Simulation summary

| compound | space group | method | remark | result |
|---|---|---|---|---|
| cubic Mg8Ni4B | No. 227 | r2SCAN | - | nickel 3d occupation number per atom 9.1; EF-referenced center of mass of the occupied Ni 3d partial DOS -1.84 eV; boron 2p occupation number per atom 3.1; EF-referenced center of mass of the occupied B 2p partial DOS -4.05 eV |
| hexagonal Ti2MnSi3 | No. 194 | r2SCAN | - | volume dependence of the magnetic moment, ∂ln m/∂ln V 5.94; bulk modulus 166 GPa |
| tetragonal YPdIn5 | No. 123 | r2SCAN | - | interband contribution to ε2 at 3 eV 14; interband contribution to ε2 at 5 eV 5.5 |
| orthorhombic PuCoAl | No. 38 | r2SCAN | - | aluminum 3p occupation number per atom 1.9; EF-referenced center of mass of the occupied Al 3p partial DOS -2.70 eV |
| orthorhombic GdFe(CN)6·4H2O | No. 63 | r2SCAN+rVV10 | - | Gd-site Vzz 7.76 ×10²¹ V/m²; Gd quadrupolar asymmetry parameter ηQ 0.84; magnitude of e²qQ/h at the Gd site 238 MHz; highest zero-field quadrupole resonance frequency of the Gd nuclei 132 MHz; Fe-site Vzz 11.0 ×10²¹ V/m²; Fe quadrupolar asymmetry parameter ηQ 0.86 |
| K5Li2PrF10 | Pnma | r2SCAN | 4f levels left out | theoretical minimum direct band gap 7.49 eV |
| triclinic ZnCrP2O7 | No. 2 | r2SCAN+U | - | zinc 3d occupation number per atom 10; VBM-referenced center of mass of the occupied Zn 3d partial DOS -6.02 eV; chromium 3d occupation number per atom 4.4; VBM-referenced center of mass of the occupied Cr 3d partial DOS -1.31 eV; phosphorus 3p occupation number per atom 1.0; VBM-referenced center of mass of the occupied P 3p partial DOS -7.41 eV |
| Rb2PuSe3 | C2/m | r2SCAN+rVV10 | - | density of states effective mass for electrons 6.8 mₑ; CB effective density of states at room temperature 4.5e+20 cm^-3; energy distance to the next-lowest conduction band with the same spin orientation 0.03 eV; spin splitting between the conduction band edges 1.49 eV; mh* 5.5 mₑ; effective hole mass for density of states calculations 5.6 mₑ |
| orthorhombic Sr3Pd3Al8 | No. 71 | r2SCAN | - | unscreened free-carrier plasma energy ħω_p 3.58 eV; minimum unscreened plasma energy over polarizations 3.26 eV; lowest plasmon frequency 12.75 eV; plasmonic quality factor −ε1/ε2 at 633 nm 0.28; absorptance averaged over the solar spectrum in the opaque limit 41 %; fraction of daylight transmitted by a 10-nm-thick film 25 % |
| trigonal MgSnTeO6 | No. 163 | HSE06 | - | theoretical minimum direct band gap 3.14 eV; theoretical band gap including spin-orbit coupling 3.12 eV; theoretical direct band gap with SOC 3.15 eV |
| monoclinic RbMgVCl6 | No. 5 | r2SCAN+U+rVV10 | - | saturation magnetisation μ_0M_s 0.093 T |
| monoclinic Sb3O2S2 | No. 12 | r2SCAN+rVV10 | - | cell volume per atom 20.4 Å³ per atom |